First-principles data

rev-vdW-DF2 gives La on W's site in free-standing monolayer 2H-WS2 (remark: such values missed their lab check) a transition level above valence band (+1/0) of -0.10 eV, a transition level below conduction band (+1/0) of 1.97 eV, a transition level relative to the vacuum level (+1/0) of -6.03 eV, a transition level above valence band (0/-1) of 0.72 eV, a transition level below conduction band (0/-1) of 1.14 eV and a transition level relative to the vacuum level (0/-1) of -5.21 eV.
RPBE on r2SCAN geometries predicts that Agᵢ diffusion in Zr (P6₃/mmc) (remark: the same calculation in r2SCAN missed its lab check) has an energy of the highest saddle above the substitutional guest of 2.52 eV.
rev-vdW-DF2//r2SCAN+rVV10 gives pyridine adsorbed on hydroxylated monoclinic HfO2(-111), with 2.3 terminal OH, 2.3 bridging OH and 2.3 H2O per nm² (0.76 intact molecules per nm²) (remark: not checked against measurements) an adsorption energy (negative if bound) of -1.08 eV.
optB88-vdW//r2SCAN+rVV10 predicts that the reaction Ru(chd)(CO)3 → Ru(chd)(CO)2* + CO (Ru(chd)(CO)3 = tricarbonyl(1,3-cyclohexadiene)ruthenium) at a full inhibitor layer of acetic acid (bound by AcOH + NH2* → C2H3O2* + NH3; 4.3 per nm²), less one molecule per cell, on a-Si₃N₄ with an areal density of 4.3 per nm² for NH₂ and 4.3 per nm² for NH (surface cell area 1.16 nm²) (remark: not checked against measurements; an unconfirmed saddle; its edge-sharing tetrahedra may be unusually reactive; one patch of a glass that a learned potential made; the slab has a lower form) has a transition-state energy (relative to the separated reactants) of 0.60 eV, an activation barrier (from the adsorbed state) of 1.58 eV and a shift of the transition-state energy by the inhibitor (inhibited less uninhibited surface, each at its best site) of -0.03 eV.
r2SCAN + Landauer transport predicts that Mn substituting for Ru at the Σ3 (112)[1-10] symmetric tilt grain boundary in CsCl-type RuAl (4.59 solute atoms per nm²) (remark: this method missed its lab check on pure metals' clean boundaries; the solute changed the boundary's structure; what a magnetic solute adds depends strongly on the functional; may not be converged) has a specific resistance of one spin channel alone (spin up) of 2.72 fΩ m² and a specific resistance of one spin channel alone (spin down) of 3.54 fΩ m².
HSE06-D3//r2SCAN+rVV10 gives atomic H adsorbed on Si(111), with one H on each top Si atom (coverage 0.87 per nm²) (remark: not checked against measurements; at best metastable, as a reacted form is lower in r2SCAN+rVV10; a bond of the surface opens) an adsorption energy (negative if bound) of -0.75 eV and an adsorption energy (against half a free H2 molecule) of 1.51 eV.
B2GP-PLYP-D3(BJ)//ωB97X-D3(BJ) predicts that the gas-phase dissociative ionization e⁻ + W(CO)(NH3) → W(NH3) + CO⁺ + 2 e⁻ (remark: not checked against measurements) has a thermochemical threshold energy at 0 K of 15.66 eV.
r2SCAN on r2SCAN+rVV10 geometries gives a surface O atom (bonded to Si, and to Ga of the adsorbate; 0.4 Å below the adsorbate-free surface's top heavy atom) beside the adsorbed product of the step Ga-O-H* + HfCl4 → Ga-O-HfCl3* + HCl (earlier: GaMe3 binds at O-H and loses Me as CH4, then H2O replaces the grafted group's Me with OH, releasing CH4 (twice)) on silanol-terminated SiO₂ (α-cristobalite, (101) face) with 4.9 single ≡Si–OH sites per nm² (adsorbed at an areal density of 0.61/nm²) (remark: the product may have lower forms) a Bader charge of O (ground state) of -1.47 e and a Bader charge of O (with the core hole, counting its charge) of -0.82 e.